We ran DFT-HSE06 on Al_In with added H near the a-HfO₂/a-In₂O₃ interface (at a depth of 3.0 Å in amorphous In₂O₃ from interface 1) (remark: one site in one model; not checked against measurements) and found that its hydrogen binding energy with respect to interstitial H 4.9 Å into amorphous In₂O₃ (positive = bound), Fermi level at the valence-band maximum of amorphous In₂O₃ is -0.21 eV, its binding energy relative to interstitial H 4.9 Å into amorphous In₂O₃, bound positive, midgap Fermi level of amorphous In₂O₃ is -0.21 eV and its binding energy versus interstitial H 4.9 Å into amorphous In₂O₃, positive if bound, n-type limit with E_F at the a-In₂O₃ CBM is 0.02 eV.